First-principles data

With Boltzmann equation in r2SCAN, with Cd's mass set to 200.6, we obtain for AsCdGeP in I212121, No. 24 (temperature: 300, mass of: Cd, mass: 200.6) an average lattice thermal conductivity at 300 K (BTE, r2SCAN) with the atomic mass of one element changed of 6.35 W m⁻¹ K⁻¹, a r2SCAN Boltzmann-transport lattice thermal conductivity κl along the best-conducting direction at 300 K after mass substitution on one element of 6.63 W m⁻¹ K⁻¹, a smallest principal component of the lattice thermal conductivity tensor at 300 K from the Boltzmann transport equation with r²SCAN and a modified mass for one element of 5.92 W m⁻¹ K⁻¹, a lattice thermal conductivity anisotropy κ_max/κ_min at 300 K with one element's mass changed (BTE, r2SCAN) of 1.12, a mean phonon thermal conductivity of the isotopically pure crystal at 300 K from the Boltzmann transport equation in r2SCAN, with the mass of one element altered of 6.51 W m⁻¹ K⁻¹ and a mean relative phonon linewidth at 300 K (BTE, r2SCAN, one element's mass changed) of 0.91 %.

Calculations on Gd3O7Sb in Cmcm, No. 63 (temperature: 300, mass of: Gd, mass: 88.9) with Boltzmann equation in r2SCAN, with Gd's mass set to 88.9 (remark: without scattering by spins) yield an average lattice thermal conductivity at 300 K (BTE, r2SCAN) with the atomic mass of one element changed of 2.58 W m⁻¹ K⁻¹, a r2SCAN Boltzmann-transport lattice thermal conductivity κl along the best-conducting direction at 300 K after mass substitution on one element of 3.50 W m⁻¹ K⁻¹, a smallest principal component of the lattice thermal conductivity tensor at 300 K from the Boltzmann transport equation with r²SCAN and a modified mass for one element of 2.00 W m⁻¹ K⁻¹, a lattice thermal conductivity anisotropy κ_max/κ_min at 300 K with one element's mass changed (BTE, r2SCAN) of 1.76, a mean phonon thermal conductivity of the isotopically pure crystal at 300 K from the Boltzmann transport equation in r2SCAN, with the mass of one element altered of 2.58 W m⁻¹ K⁻¹ and a κL along a at 300 K (BTE, r2SCAN, one element's mass modified) of 2.00 W m⁻¹ K⁻¹.

With Boltzmann equation in r2SCAN, with Y's mass set to 300, we obtain for O4SrY2 in Cmcm, No. 63 (temperature: 300, mass of: Y, mass: 300.0) an average lattice thermal conductivity at 300 K (BTE, r2SCAN) with the atomic mass of one element changed of 6.42 W m⁻¹ K⁻¹, a r2SCAN Boltzmann-transport lattice thermal conductivity κl along the best-conducting direction at 300 K after mass substitution on one element of 9.58 W m⁻¹ K⁻¹, a smallest principal component of the lattice thermal conductivity tensor at 300 K from the Boltzmann transport equation with r²SCAN and a modified mass for one element of 4.51 W m⁻¹ K⁻¹, a lattice thermal conductivity anisotropy κ_max/κ_min at 300 K with one element's mass changed (BTE, r2SCAN) of 2.12, a mean phonon thermal conductivity of the isotopically pure crystal at 300 K from the Boltzmann transport equation in r2SCAN, with the mass of one element altered of 6.43 W m⁻¹ K⁻¹ and a mean relative phonon linewidth at 300 K (BTE, r2SCAN, one element's mass changed) of 2.07 %.

Calculations on CaCd2S3 in Imm2, No. 44 (temperature: 300, mass of: Ca, mass: 24.3) with Boltzmann equation in r2SCAN+rVV10, with Ca's mass set to 24.3 yield an average lattice thermal conductivity at 300 K (BTE, r2SCAN) with the atomic mass of one element changed of 3.97 W m⁻¹ K⁻¹, a r2SCAN Boltzmann-transport lattice thermal conductivity κl along the best-conducting direction at 300 K after mass substitution on one element of 5.78 W m⁻¹ K⁻¹, a smallest principal component of the lattice thermal conductivity tensor at 300 K from the Boltzmann transport equation with r²SCAN and a modified mass for one element of 2.97 W m⁻¹ K⁻¹, a lattice thermal conductivity anisotropy κ_max/κ_min at 300 K with one element's mass changed (BTE, r2SCAN) of 1.95, a mean phonon thermal conductivity of the isotopically pure crystal at 300 K from the Boltzmann transport equation in r2SCAN, with the mass of one element altered of 4.03 W m⁻¹ K⁻¹ and a mean relative phonon linewidth at 300 K (BTE, r2SCAN, one element's mass changed) of 1.74 %.